DFT results

Compound  Symmetry  Case  Method  Remark  Result
alpha-Al2O3  R-3c  Mg on Al's site next to interstitial Cu, charge -1, spin 1/2, about C3 symmetry, nucleus: O with 4 Al at 1.92 to 2.05 Å and 1 Cu at 2.18 Å, 3.9 Å from the atom with the most spin, mean of 3 alike  r2SCAN on HSE06 geometries  this charge is never the stable one; in a test radical the isotropic part was over 25% off the all-electron value  ¹⁷O Fermi contact term -9.89 MHz; anisotropic part b of the ¹⁷O hyperfine interaction (A∥ = a_iso + 2b) -0.91 MHz
monoclinic hafnium oxide  P21/c  W–Si defect pair (WHf–SiHf), charge -1, spin 1/2, about C1 symmetry, nucleus: O with 1 Si at 1.70 Å and 2 Hf at 2.13 Å, 5.72 Å from the atom with the most spin  DD-PBE0 on HSE06 geometries  may be spin-contaminated  ¹⁷O Fermi contact term 31.8 MHz; anisotropic part b of the ¹⁷O hyperfine interaction (A∥ = a_iso + 2b) 7.74 MHz; ¹⁷O quadrupole coupling constant 2.61 MHz; net unpaired spin inside the atomic Voronoi polyhedron -0.046 electrons